Simulation summary

formula & space group & method & result \\
\hline
warwickite-type MgGaO4B & - & r²SCAN & elastic stiffness C11 331 GPa; elastic stiffness C12 77.3 GPa; elastic stiffness C13 103 GPa; elastic stiffness C22 256 GPa; elastic stiffness C23 96.1 GPa; elastic stiffness C33 352 GPa \\
NaSi & C2/c & r²SCAN & elastic stiffness C46 2.1 GPa \\
orthorhombic AuGeTe & Pca21, orthorhombic & r²SCAN & elastic stiffness C44 22.0 GPa; elastic stiffness C55 22.2 GPa; elastic stiffness C66 22.1 GPa \\
NiMnO2F2 & P2/c & r²SCAN+U & elastic stiffness C11 199 GPa; elastic stiffness C12 119 GPa; elastic stiffness C13 109 GPa; elastic stiffness C22 246 GPa; elastic stiffness C23 98.2 GPa; elastic stiffness C33 312 GPa \\
Pd4Pt3Cu2 & C2/m & r²SCAN & elastic stiffness C46 -0.2 GPa \\
monoclinic Zn2Ag & C2/m, monoclinic & r²SCAN & elastic stiffness C46 -6.2 GPa \\
triclinic CoSb2O3Br2 & P-1, triclinic & r²SCAN+U+rVV10 & elastic stiffness C24 -0.3 GPa; elastic stiffness C25 1.8 GPa; elastic stiffness C26 -4.6 GPa; elastic stiffness C34 -2.8 GPa; elastic stiffness C35 0.2 GPa; elastic stiffness C36 4.4 GPa \\
Sr4Ag3Al & Pmm2 & r²SCAN & elastic stiffness C44 17.5 GPa; elastic stiffness C55 15.8 GPa; elastic stiffness C66 18.7 GPa \\
Cr2Pd9Te & P4/mmm & r²SCAN & elastic stiffness C11 193 GPa; elastic stiffness C12 143 GPa; elastic stiffness C13 144 GPa; elastic stiffness C33 187 GPa; elastic stiffness C44 57.5 GPa; elastic stiffness C66 67.3 GPa \\
Y3NiRh2 & P4/mmm & r²SCAN & elastic stiffness C11 154 GPa; elastic stiffness C12 83.7 GPa; elastic stiffness C13 79.0 GPa; elastic stiffness C33 162 GPa; elastic stiffness C44 37.2 GPa; elastic stiffness C66 34.6 GPa \\
monoclinic Al2Si2O9H4 & Cc, monoclinic & r²SCAN+rVV10 & elastic stiffness C11 160 GPa; elastic stiffness C12 33.7 GPa; elastic stiffness C13 9.4 GPa; elastic stiffness C22 151 GPa; elastic stiffness C23 -0.6 GPa; elastic stiffness C33 87.3 GPa \\
Mn5Ru3 & Cmmm & r²SCAN & elastic stiffness C11 218 GPa; elastic stiffness C12 140 GPa; elastic stiffness C13 121 GPa; elastic stiffness C22 220 GPa; elastic stiffness C23 115 GPa; elastic stiffness C33 237 GPa \\
orthorhombic Lu3Ge4 & Cmcm, orthorhombic & r²SCAN & elastic stiffness C11 144 GPa; elastic stiffness C12 53.6 GPa; elastic stiffness C13 54.3 GPa; elastic stiffness C22 172 GPa; elastic stiffness C23 49.2 GPa; elastic stiffness C33 146 GPa \\
monoclinic Bi4As3Se & Pm, monoclinic & r²SCAN+rVV10 & elastic stiffness C44 26.6 GPa; elastic stiffness C55 28.5 GPa; elastic stiffness C66 15.7 GPa; elastic stiffness C15 -17.7 GPa; elastic stiffness C25 21.6 GPa; elastic stiffness C35 -2.1 GPa \\
tetragonal GaIr5Y2B2 & P4/mbm, tetragonal & r²SCAN & elastic stiffness C11 348 GPa; elastic stiffness C12 161 GPa; elastic stiffness C13 162 GPa; elastic stiffness C33 305 GPa; elastic stiffness C44 106 GPa; elastic stiffness C66 123 GPa \\
orthorhombic potassium tetrafluorocuprate(II) & Cmce, orthorhombic & r²SCAN & elastic stiffness C11 95.0 GPa; elastic stiffness C12 29.9 GPa; elastic stiffness C13 29.9 GPa; elastic stiffness C22 62.9 GPa; elastic stiffness C23 27.0 GPa; elastic stiffness C33 62.8 GPa \\
monoclinic Bi2Sr2O2S3 & C2/m, monoclinic & r²SCAN & elastic stiffness C46 0.5 GPa \\
monoclinic Ba6Ge2NF & P21/c, monoclinic & r²SCAN+rVV10 & elastic stiffness C11 60.3 GPa; elastic stiffness C12 26.8 GPa; elastic stiffness C13 24.3 GPa; elastic stiffness C22 52.4 GPa; elastic stiffness C23 19.4 GPa; elastic stiffness C33 63.2 GPa \\
Nb6NiRu & Pm-3 & r²SCAN & elastic stiffness C11 374 GPa; elastic stiffness C12 120 GPa; elastic stiffness C44 61.8 GPa \\
cubic Sn2La6ON & Fm-3m, cubic & r²SCAN+rVV10 & elastic stiffness C11 144 GPa; elastic stiffness C12 43.6 GPa; elastic stiffness C44 37.8 GPa \\
hexagonal Al3PtSc2 & P63/mmc, hexagonal & r²SCAN & elastic stiffness C11 219 GPa; elastic stiffness C12 60.8 GPa; elastic stiffness C13 70.1 GPa; elastic stiffness C33 255 GPa; elastic stiffness C44 89.8 GPa \\
tetragonal Cr2TmSi2 & I4/mmm, tetragonal & r²SCAN & elastic stiffness C11 158 GPa; elastic stiffness C12 83.6 GPa; elastic stiffness C13 58.2 GPa; elastic stiffness C33 229 GPa; elastic stiffness C44 87.7 GPa; elastic stiffness C66 74.0 GPa \\
Cu3SnSe2S2 & C2 & r²SCAN & elastic stiffness C46 0.2 GPa \\
UMoB4 & Cmmm & r²SCAN & elastic stiffness C11 551 GPa; elastic stiffness C12 46.1 GPa; elastic stiffness C13 137 GPa; elastic stiffness C22 496 GPa; elastic stiffness C23 138 GPa; elastic stiffness C33 402 GPa \\